| crystal | symmetry | system | theory | remark | result |
|---|---|---|---|---|---|
| YCuSnS3 | Ama2 | - | GGA-PBEsol | - | threshold energy for strong absorption (10 per micrometer) 2.248 eV; reflectance at 589 nm 38.11 %; refractive index n (λ = 589 nm) 4.208; extinction coefficient κ (λ = 589 nm) 0.271; refractive index n (λ = 193 nm) 1.558; extinction coefficient κ (λ = 193 nm) 2.076 |
| Sn<sub>3</sub>TiS<sub>4</sub>Te<sub>4</sub> | Cm, monoclinic | - | r2SCAN meta-GGA | - | a-axis length 13.41 Å; b-axis length 7.795 Å; c 7.724 Å |
| FeCo4Al5 | P4/mmm | - | PBEsol+DMFT | - | maximum long-time d-shell magnetic moment in the paramagnetic phase 0.465 μB; maximum instantaneous local moment of a d shell 1.668 μB |
| FeCo<sub>2</sub>Si | Fm-3m, cubic | cadmium substituting for iron, sublattice concentration 1/8 | r2SCAN meta-GGA | - | electronic density of states near the Fermi level (within about 0.4 eV) 0.187 states/eV per atom; spin polarization ratio near the Fermi energy 62.09 %; M<sub>tot</sub> per cell 42 μB; maximum spin magnetic moment on a single atom 3.085 μB |
| In<sub>2</sub>Cu<sub>3</sub>PdZr<sub>2</sub> | P-4m2, tetragonal | tin substituting for indium, sublattice concentration 1/8 | GGA-PBEsol | - | electronic density of states near the Fermi level (within about 0.4 eV) 0.285 states/eV per atom |
| NiPt<sub>2</sub>Co<sub>2</sub>Fe<sub>11</sub> | Pmm2, orthorhombic | tungsten substituting for iron (site 5 of 7), sublattice concentration 1/22 | r2SCAN meta-GGA | - | a-axis length 4.139 Å; b-axis length 5.806 Å; c 8.276 Å; average bond length at the dopant site (14 nearest neighbors) 2.717 Å; lattice volume change on a per-atom basis 0.993 % |
| AlSiO3 | P-31m | (10-10) surface, 12.3 Å film | HSE06 hybrid DFT | - | surface formation energy 1.45 J m-2 |
| ZrBrCl | - | neutral bromine-on-chlorine antisite in a sheet, supercell size: 36 atoms | HISS | doubtful | valence band maximum below the vacuum level 4.43 eV |
| PtRhMnMg | F-43m, cubic | (110) surface, thickness t = 4.3 Å | DFT-LDA | - | electronic density of states near the Fermi level (within about 0.2 eV) 0.831 states/eV per atom; spin polarization ratio near the Fermi energy 42.94 %; maximum spin magnetic moment on a single atom 3.387 μB |
| Cd<sub>2</sub>SeTe | Pmc2<sub>1</sub>, orthorhombic | - | GGA-PBEsol | - | ΔH<sub>f</sub> -0.46 eV atom⁻¹ |
| MgZrPdAg | F-43m | - | MS-PBEl | - | electronic density of states near the Fermi level (within about 0.4 eV) 0.643 states/eV per atom |
| Ge<sub>7</sub>Si<sub>7</sub>C<sub>2</sub> | P1, triclinic | tin substituting for silicon (site 2 of 7), sublattice concentration 1/14 | MS0 | doubtful: it includes the strain energy of another functional's geometry | energy of substitution 0.94 eV |